First-principles data

| Compound | Symmetry | Method | Result |
|---|---|---|---|
| KBiO2 | C2/c, no. 15 | DFT (r2SCAN) | calculated band gap 2.15 eV |
| Ba4Hf3O10 | I4/mmm | PET-OMat-S (machine-learned potential) | mean atomic volume 15.8 Å^3/atom |